At the ωB97M-V//r2SCAN+rVV10 level, the etch step (*Si)2(*SiH)SiH + HBr(g) → (*Si)2(*SiH)SiBr + H2(g) (HBr replacing H) on Si(100)-(2×1) passivated with one H per dimer atom (two per dimer) (cell area 1.18 nm²) (remark: not checked against measurements) shows an E_ads before reaction (negative = bound) of -0.18 eV, a reaction energy ΔE = E(separated products) − E(separated reactants) of -0.88 eV, a reaction energy with products still adsorbed, relative to the separated reactants of -0.93 eV and an energy change on desorption of the gaseous product of 0.06 eV.

At the HSE06-D3(BJ)//r2SCAN+rVV10 with a ωB97M-V cluster correction level, the reaction O-H* + AlHMe2 → O-AlMe2* + H2 (first ligand exchange) on (101) face of α-cristobalite (SiO2) bearing 4.9 single silanols (≡Si–OH) per square nanometre (simulation cell of area 1.63 nm²) (remark: not checked against measurements) shows an adsorption energy E_ads of the reactant (negative = exothermic) of -1.34 eV, a reaction energy after byproduct desorption, relative to the separated reactants of -2.15 eV, a relative energy of the adsorbed product state before desorption (separated reactants = 0) of -2.20 eV and an energy required to desorb the gaseous product of 0.05 eV.

According to RPBE//r2SCAN+rVV10, the reaction N-SiH(NMe2)2* + N2H4 → N-SiH(NMe2)(NHNH2)* + HNMe2 (co-reactant's ligand exchange; following N-H* + SiH(NMe2)3 → N-SiH(NMe2)2* + HNMe2; the grafted Si is bonded to one NH of the surface) on β-Si3N4(0001) surface with 6.0 NH2/nm² and 6.0 NH/nm² (surface supercell of 1.50 nm²) (remark: not checked against measurements) has an E_ads before reaction (negative = bound) of 0.05 eV, a net reaction energy including product desorption, from separated reactants to separated products of -0.17 eV, a reaction energy from separated reactants to separated products, best site found of -0.13 eV, an energy change from separated reactants to products still adsorbed on the surface of 0.13 eV and a ΔE_des of the gaseous product of -0.30 eV.

According to HSE06-D3(BJ)//r2SCAN+rVV10, the reaction AsH3(g) + H* → AsH2* + H2(g) (exchange with a surface group; the two bonds swap partners) at a surface Ge atom next to Si on Si(001)-(2×1):H (surface supercell of 2.36 nm²) (remark: not checked against measurements) has an E_ads before reaction (negative = bound) of -0.29 eV, a net reaction energy including product desorption, from separated reactants to separated products of -0.60 eV, an energy change from separated reactants to products still adsorbed on the surface of -0.66 eV and a ΔE_des of the gaseous product of 0.06 eV.